First-principles data

formula  case  theory  remark  intrinsic-atomic-orbital (IAO) charge of Al (ground state) [e]
Al2SiO5 on (0001)-oriented GaN  Al atom (bonded to 3 O at 1.70 to 1.84 Å and 1 N at 1.86 Å; 0.8 Å into the amorphous Al2SiO5 from the interface at the N face (000-1) of GaN) in a stack  DFT-HSE06  one small model of the interface  1.28
amorphous Al2O3 on the (-201) surface of β-Ga2O3  Al atom (bonded to 5 O at 1.86 to 1.96 Å; 2.5 Å into the amorphous Al2O3 from the interface) in a stack  DFT-HSE06  one small model of the interface; the glass has partly ordered  1.32
amorphous HfO2 on amorphous Al2O3  Al atom (bonded to 5 O at 1.81 to 1.98 Å; 5.6 Å into the amorphous Al2O3 from the interface) in a stack  DFT-HSE06  one small model of the interface  1.32
cation-terminated In0.5Ga0.5As(001)/Al2O3 heterostructure  Al atom (bonded to 4 O at 1.78 to 2.12 Å; 1.7 Å from the defect's centre; 2.0 Å into the amorphous Al2O3 from the interface) at an O vacancy (charge 0; 3.3 Å into the amorphous Al2O3 from the interface) in a stack  DFT-HSE06  one small model of the interface; the alloy is an ordered stand-in  1.12
non-crystalline Al2O3 layer over a non-crystalline InGaZn4O7 underlayer  added Al atom (bonded to 5 O at 1.78 to 2.03 Å; 2.3 Å into the amorphous InGaZn4O7 from the interface) at Al on Zn's site with added H (charge +2; 2.2 Å into the amorphous InGaZn4O7 from the interface) in a stack  DFT-HSE06  one small model of the interface; includes a wider rearrangement of the stack  1.15
non-crystalline ZrO2 layer over a non-crystalline Al2O3 underlayer  Al atom (bonded to 5 O at 1.82 to 1.93 Å; 0.4 Å into the amorphous Al2O3 from the interface) in a stack  DFT-HSE06  one small model of the interface  1.27
Al2O3 on (0001)-oriented Al0.25Ga0.75N  Al atom (bonded to 4 O at 1.75 to 1.83 Å; 4.8 Å into the amorphous Al2O3 from the interface at the Ga face (0001) of Al0.25Ga0.75N) in a stack  DFT-HSE06  one small model of the interface; the glass has partly ordered  1.37
(001)Ge/Al2O3 structure  Al atom (bonded to 4 O at 1.70 to 1.87 Å; 1.9 Å into the amorphous Al2O3 from the interface) in a stack  DFT-HSE06  one small model of the interface  1.33